| formula | symmetry | case | method | remark | interaction energy of the pair (negative for attraction) [eV] |
|---|---|---|---|---|---|
| Y3Ta6ON11 | No. 8 | far pair | r2SCAN+rVV10+SOC | doubtful: it includes the strain energy of another functional's geometry | 1.134 |
| Ga7HgP4As4 | P1 | close pair | DFT-HSE06 | doubtful: it includes the strain energy of another functional's geometry | -0.243 |
| Pt3Cu16Au2Zn3 | No. 1 | close pair | r2SCAN+SOC | doubtful: it includes the strain energy of another functional's geometry | 0.049 |
| SnPt11Al4 | P4/mmm | middle pair | SOGGA | doubtful: it includes the strain energy of another functional's geometry | 0.586 |
| Mg4Ag4Zn7Ga | C2 | far pair | r2SCAN+SOC | doubtful: it includes the strain energy of another functional's geometry | 0.030 |
| Cd2Al7GeAs8S2 | No. 160 | middle pair | DFT-HSE06 | doubtful: it includes the strain energy of another functional's geometry | 0.052 |
| TaIr8Al27 | No. 160 | far pair | DFT-HSE06 | doubtful: it includes the strain energy of another functional's geometry | 0.657 |
| Sc15Mo3N16F2 | No. 1 | far pair | r2SCAN+SOC | doubtful: it includes the strain energy of another functional's geometry | 0.252 |
| Ta8VN9 | No. 160 | far pair | DFT-r2SCAN | doubtful: the cell, or its vacuum, may be too small for this result | -0.024 |
| Hf4W2Al5Sn | No. 8 | close pair | DFT-HSE06 | doubtful: it includes the strain energy of another functional's geometry | 0.211 |
| Hf5CdSi4 | No. 74 | far pair | HISS | doubtful: it includes the strain energy of another functional's geometry | 0.564 |
| Ti8AlS9 | No. 160 | close pair | PET-OMat-S (machine-learned potential) | - | -0.032 |
| Mg11ScB4N12 | Cm | far pair | r2SCAN+rVV10 | doubtful | -0.284 |
| Bi2Fe4SO8 | No. 6 | far pair | SevenNet-0 (machine-learned potential) | not the ground state | -0.135 |
| Li17CoO18 | No. 160 | far pair | MACE-MPA-0 (machine-learned potential) | doubtful: the cells may differ in a second way, such as a distortion that only some of them made, so their differences needn't come from the stated change | -2.681 |
| Ti8PbO9 | R3m | middle pair | r2SCAN+SOC | doubtful: it includes the strain energy of another functional's geometry | -0.844 |
| Ti9Sc2Al25 | No. 8 | close pair | BEEF-vdW | doubtful: it includes the strain energy of another functional's geometry | 0.546 |
| Ba6Cu3Al2Ga19 | No. 1 | close pair | rev-vdW-DF2 | doubtful: it includes the strain energy of another functional's geometry | 0.141 |
| Mg9CdAu6 | No. 174 | close pair | DFT-HSE06 | doubtful: it includes the strain energy of another functional's geometry | 0.081 |
| Mn27Co2 | No. 8 | close pair | PET-OMat-S (machine-learned potential) | - | -0.184 |
| Ru2Al11Pb | P1 | far pair | DFT-r2SCAN | doubtful: the reference from which the result counts may be unsound | -0.158 |
| RuNi3InSi7 | No. 1 | close pair | PET-MAD-S 1.6 (machine-learned potential) | - | -0.181 |
| Nb2PtRh5 | P4/mmm | far pair | DFT-PBEsol | - | 0.092 |
| BaRh4SO7 | No. 8 | middle pair | OFR2 | doubtful: it includes the strain energy of another functional's geometry | 0.276 |